Computed values

| Compound | Space group | Method | Remark | Energy relative to the C2/m order with 56% unlike pairs [meV/atom] |
|---|---|---|---|---|
| Ga3PAs2 | C2/c | HISS | doubtful: it includes the strain energy of another functional's geometry | -1.894 |